Within ωB97X-D3(BJ), the gas-phase reaction GeCl3OH + H2O → GeCl2(OH)2 + HCl is found to have a newly formed Ge–O bond distance in product 1 of 1.74 Å, a first-product Mayer bond order for the newly created Ge–O bond of 1.16, a Hirshfeld atomic charge of germanium in product 1 of 0.54 e, a length of the newly formed H–Cl bond in the second product of 1.28 Å and a Mayer bond order of the new H-Cl bond in the second product of 0.99.
Within B3LYP-D4/C-PCM, the first intermediate in the aqueous cleavage of the Ge-O bond of Ge(OH)F2-OSiH3 (a cluster model of SiGe's oxide) by HF2⁻ (3 further explicit waters, etchant at 1 mol/L, associative path; at this point: adduct) is found to have a Ge–O distance to the leaving group of 1.800 Å.
Within B3LYP-D4/C-PCM, the second transition state in the aqueous cleavage of the Ge-O bond of Ge(OH)3-OSiH3 (a cluster model of SiGe's oxide) by HF (4 further explicit waters, etchant at 1 mol/L, associative path; at this point: H transfer) is found to have a Ge–O distance to the leaving group of 1.958 Å and an absolute value of the imaginary frequency of 498 cm-1.
Within B3LYP-D4/C-PCM, the TS1 structure on the aqueous-phase pathway for Ge–O scission of Ge(OH)-OGeOH (a molecular model of GeO) by the OH⁻ anion (3 further explicit waters, etchant at 1 mol/L, associative path; at this point: Ge-O forms and H transfer) is found to have a Ge–O distance to the leaving group of 1.806 Å, an absolute value of the imaginary frequency of 56 cm-1, a d(Ge–O) of the forming bond of 3.314 Å and an angle between the incoming and leaving groups at the reaction center of 84 °.
the transition state in the aqueous cleavage of the Ge-O bond of Ge(SiH3)3-OH (a cluster model of SiGe) by H3PO4 (3 further explicit waters, etchant at 1 mol/L, direct path with no adduct; at this point: Ge-O forms, Ge-O breaks and 2 H transfers) was studied in B3LYP-D4/C-PCM, where its Ge–O distance to the leaving group equals 1.916 Å, its absolute value of the imaginary frequency equals 523 cm-1, its d(Ge–O) of the forming bond equals 2.683 Å and its angle between the incoming and leaving groups at the reaction center equals 176 °.